DFT results

crystal; symmetry; method; hole effective mass at 2° from the a axis [m₀]; hole effective mass at 2 degrees from the direction perpendicular to the ab plane [m₀]; mh* (∥ b) [m₀]
monoclinic SmMo2O7F; P2/c, No. 13; r²SCAN; 1.4; 6.5; 19